Simulation summary

Calculations on O vacancy near the amorphous Y₂O₃/amorphous SiO₂ interface (at a depth of 3.0 Å in amorphous SiO₂ from interface 1, 2-fold coordinated by Si) with HISS (remark: one site in one model; a metastable level in HSE06; a nearby site is lower; a lower state of another sort isn't counted; includes a wider rearrangement of the stack; not converged with the cell's size; the same calculation in HSE06 missed its lab check) yield a transition level above valence band of amorphous Y2O3 (+2/+1) of 3.73 eV.